CCSD(T)//PBE0-D3(BJ) predicts that the gas-phase reaction Se(NiPr2)2 → SeH(NiPr2) + iPrN=CMe2 (remark: not checked against measurements) has a ΔH_298K for the reaction of 19.0 kJ/mol.
rev-vdW-DF2//r2SCAN+rVV10 gives the reaction PH2C(CH3)3(g) → PHC(CH3)3* + H* (dissociative adsorption; PHC(CH3)3 goes to the In atom and H to the P atom) at two top atoms that surface each other across a trough (bare In and bare P) on clean InP(110) surface (1.47 nm² cell) (remark: not checked against measurements) a reactant adsorption energy (negative if bound) of -1.04 eV and a product energy relative to the isolated reactants of -0.55 eV.
RPBE//rev-vdW-DF2 gives dissociation of adsorbed cyclo[CH(SiCl2)CHCHCHCH] into adsorbed Cp and adsorbed SiCl2 on Ru/Si-terminated CsCl-type RuSi(110) (remark: not checked against measurements) a ΔE of reaction with adsorbates at infinite separation of 0.16 eV.
HSE06 predicts that the B-B pair (B_Si–B_Si) in quartz (silicon(IV) oxide) (P3_221, trigonal) (charge -1, spin 1/2, about C1 symmetry, nucleus: O with 2 B at 1.59 to 1.61 Å, with the most spin) has a p-projected spin magnetization within the atom's PAW sphere of 0.712 electrons.